## (110)-oriented GaP surface, otherwise free of adsorbates, reaction PH3(g) + CH3* → PH2* + CH4(g) (exchange with a surface group; the molecule's H atom bonds to the surface group's C atom, and the rest of the molecule stays on the surface) at a surface Ga atom, a neighbouring P bears H, 1.25 nm² cell
r2SCAN+rVV10 results
remark: charges from the smooth valence density
net charge on the reacting Ga atom from Bader analysis of the transition state: 0.97 e
net charge on the reacting C atom from Bader analysis of the transition state: -0.48 e
net charge on the reacting P atom from Bader analysis of the transition state: 0.70 e
net charge on the reacting H atom from Bader analysis of the transition state: 0.21 e

## otherwise clean (110)-oriented GaSb surface, reaction CH3* + H* → CH4(g) (recombinative desorption) at two top atoms that face each other across a trough (Ga-CH3 and Sb-H), 1.58 nm² cell
r2SCAN+rVV10 results
q$_{B}$(reacting Ga, TS): 0.53 e
q$_{B}$(reacting Sb, TS): -0.26 e
q$_{B}$(reacting H, TS): 0.04 e
q$_{B}$(reacting C, TS): -0.42 e

## bare GaAs(110) surface, reaction PH3(g) → PH2* + H* (dissociative adsorption; PH2 goes to the Ga atom and H to the P atom) at two bonded surface atoms (bare Ga and bare P), 1.35 nm² cell
r2SCAN+rVV10 results
q$_{B}$(reacting Ga, TS): 0.79 e
q$_{B}$(reacting H, TS): 0.04 e

## otherwise clean GaAs(111)A with the 2×2 reconstruction, reaction C(CH3)3* → H* + CH2C(CH3)2(g) (β-hydride elimination; the group's β H atom goes to a surface As atom that is bonded to its site) at two bonded surface atoms (Ga-C(CH3)3 and bare As), 1.66 nm² cell
r2SCAN+rVV10 results
q$_{B}$(reacting Ga, TS): 0.84 e
q$_{B}$(reacting As, TS): -0.44 e
q$_{B}$(reacting H, TS): -0.07 e